Calculated properties

## CsK2AsO4 in I-42m, (100) surface, 6.4 Å film
HSE06 results
ionization potential: 5.3 eV

## indium vanadate-V, Be substituting for In (Be_In), 1 in 4
HSE06 results
remark: doubtful
calculated largest gap near EF: 1.976 eV

## orthorhombic W2Ir5Pt intermetallic in No. 38, neutral W vacancy defect (Vac_W) (site 2 of 2), 32-atom cell
r2SCAN-L results
density of states within about 0.4 eV of the Fermi energy: 0.599 states/eV per atom

## monoclinic platinum indium fluoride PtInF6 in No. 12, Sn substituting for In (Sn_In), 1 in 4
r2SCAN+D3(BJ) results
ΔE_sub: 0.4 eV

## Pb6S2Se3Te in P-1, neutral S vacancy, 36-atom cell, from the pure elements
HSE06 results
remark: doubtful: it includes the strain energy of another functional's geometry
energy of formation: 2.2 eV

## monoclinic ordered In0.5Ga0.5S0.25Se0.75 in No. 6, isolated sheet, 1 layer
LDA results
remark: doubtful
ionization potential: 6.2 eV

## tetragonal lanthanum silver silicide La2AgSi2 in No. 127, neutral B in an interstitial position (B_i), 30-atom cell
BEEF-vdW results
density of states within about 0.4 eV of the Fermi energy: 0.551 states/eV per atom

## Pd2AuCu2 in C2/m, (001) surface, 8.6 Å film
HSE06 results
work function: 4.7 eV

## cubic MoIr7 intermetallic in No. 225, Ag substituting for Ir (Ag_Ir) (next to 12 Ir), 1 in 28
PBEsol results
remark: doubtful
ΔE_sub: 1.4 eV

## tetragonal AgCu2 intermetallic in No. 139, (110) facet, 7.7 Å film
mBEEF results
calculated band gap: 0.0 eV

## InGa2AlS6 in C2/c, neutral In interstitial, 40-atom cell
r2SCAN+D3(BJ)-ATM results
calculated largest gap near EF: 1.034 eV
calculated electronic gap between occupied and empty levels: 0.000 eV

## orthorhombic PdAu2In6 intermetallic in No. 71, (001) facet, 20.6 Å film
r2SCAN results
mean nearest-neighbor separation: 2.791 Å
distance between the top and bottom atomic planes of the slab: 18.55 Å
min. internuclear distance: 2.755 Å